Formula & Symmetry & Case & Functional & Remark & Result & experimental value \\
\hline
CsWO3(OH) & P2_1, #4 & - & r²SCAN & - & frequency of the highest optical mode at q = 0 neglecting LO–TO splitting 3125 cm-1; dS/dΩ of the strongest Raman line within 700–1400 cm⁻¹ 297.7 10⁻⁹ per cm and steradian; Raman efficiency summed over all non-longitudinal modes between 700 and 1400 cm⁻¹ 856.4 10⁻⁹ per cm and steradian; Raman area ratio A_peak/A_total (strongest peak within 700–1400 cm⁻¹ over full spectrum) 20 % & - \\
HoCuS2 (holmium copper sulfide) & Pnma, #62 & - & r²SCAN & - & clamped-ion dielectric permittivity ε(∞) 7.17; lowest optical phonon frequency at Γ 35 cm-1; highest Γ-point phonon frequency including LO–TO splitting 371 cm-1; mean polar phonon frequency 162 cm-1 & - \\
BaIn intermetallic & Pm-3m, #221 & - & GGA-PBE & - & density ρ 5.35 g cm⁻³; energy relative to the most stable decomposition products 35 meV/atom; cohesive energy of the solid 2.51 eV/atom; D(E_F) 0.83 per eV per atom & - \\
PdGeS3 & Pmma, #51 & - & r2SCAN+rVV10 & - & theoretical minimum direct energy gap 1.33 eV & - \\
Li4BaAl & R-3m & - & GGA-PBEsol & - & average volume per atom 25 Å³/atom & - \\
LaAuAs2 (lanthanum gold arsenide) & P2_1/m, #11 & - & r²SCAN & - & density ρ 8.83 g cm⁻³; energy relative to the most stable decomposition products 9 meV/atom; D(E_F) 0.12 per eV per atom & - \\
AgC2O2 & C2/m, #12 & - & r²SCAN & - & clamped-ion dielectric permittivity ε(∞) 4.35 & - \\
MoPd4Pt4 & I4/mmm & - & GGA-PBEsol & - & product λ⟨ω²⟩ of EPC constant and mean square phonon frequency 64 meV²; Allen–Dynes logarithmic average frequency 14.8 meV & - \\
NaCa2Cu3Sb3 (sodium calcium copper antimonide) & P-6m2, #187 & - & r²SCAN & - & bulk resistivity at room temperature 18 μΩ cm & - \\
YRh3B2 (yttrium rhodium boride) & P6/mmm, #191 & - & isotropic Eliashberg theory in PBEsol & - & superconducting transition temperature from isotropic Eliashberg theory 2.7 K & - \\
WP4 (tungsten phosphide) & C2/c, #15 & - & rev-vdW-DF2 & - & heat of formation -0.3 eV/atom & - \\
MgCdSnSe4 (magnesium cadmium tin selenide) & Pnma, #62 & - & r²SCAN & - & density ρ 5.13 g cm⁻³; energy relative to the most stable decomposition products 24 meV/atom; cohesive energy of the solid 3.11 eV/atom & - \\
SrSnN2 (strontium tin nitride) & R-3m, #166 & - & r2SCAN+rVV10 & - & net spin moment 0.0 Bohr magnetons per atom & - \\
fluorite-type ScH2 & Fm-3m, #225 & - & PBEsol, Reuss's bound at 300 K & - & PBEsol-calculated K_Reuss at 300 K 92 GPa & bulk modulus = 114 GPa \\
Li2ZnMo2N4 (lithium zinc molybdenum nitride) & P3m1, #156 & - & HSE & - & theoretical minimum direct energy gap 0.98 eV & - \\
KPt2As2 (potassium platinum arsenide) & C2/m, #12 & - & r2SCAN+rVV10 & - & density ρ 8.51 g cm⁻³; energy relative to the most stable decomposition products 91 meV/atom; cohesive energy of the solid 4.32 eV/atom; D(E_F) 0.33 per eV per atom & - \\
CaMgPd2H6 (calcium magnesium palladium hydride) & R32, #155 & - & GGA-PBEsol & - & net spin moment 0.0 Bohr magnetons per atom & - \\
Sr3Sc2O5Te & P4/mmm, #123 & - & r2SCAN+rVV10 & - & density ρ 4.94 g cm⁻³; energy relative to the most stable decomposition products 13 meV/atom; cohesive energy of the solid 6.09 eV/atom & - \\
Mg2Mn3Se3S2 & I4/mmm, #139 & - & r²SCAN & or more & m_h* along the heaviest direction 50 m_0 & - \\
Rb4WO5 (rubidium tungsten oxide) & Cm, #8 & - & r2SCAN, of the electrons alone, at long wavelengths & - & RI 1.646; optical anisotropy Δn 0.097 & - \\
MgAuAl2 & Cmcm & wavelength: 250, thickness: 10 & GGA-PBEsol & - & lowest principal plasma energy 4.67 eV; median-to-maximum ratio of the plasma frequencies along the three principal axes 0.91; optical reflectivity at a wavelength of 250 nm 71 %; plasmonic quality factor −ε_1/ε_2 at 250 nm 1.88; CIE L* 85; a* (redness/greenness) 1 & - \\
Zr6PbBi intermetallic & Pm-3, #200 & - & r²SCAN & - & heat of formation -0.3 eV/atom & - \\
Cu2WS4 (copper tungsten sulfide) & P-42m, #111 & - & r2SCAN+D4 & - & minimum VB1–VB2 splitting over states near the VBM 0.00 eV; hole effective mass in the lightest direction 1.18 m_0; m_h* along the heaviest direction 1.34 m_0; energy separation between the highest and second-highest valence bands at the VBM k-point 0.00 eV; average in-plane m_e* 1.36 m_0 & - \\
BaAl2 intermetallic & Fd-3m, #227 & - & r²SCAN & - & bandwidth of hyperbolic dispersion 0.00 eV; C* 3; CIE L* 80; a* (redness/greenness) 3; b* -2; lowest principal plasma energy 4.88 eV & - \\